DFT results

Crystal & Functional & Remark & Thermodynamic threshold energy at 0 K [eV] \\
\hline
gas-phase ion-pair dissociation e⁻ + CBr2I → CBr2⁺ + I⁻ + e⁻ & B2GP-PLYP-D3(BJ)//ωB97X-D3(BJ) & not checked against measurements & 7.55 \\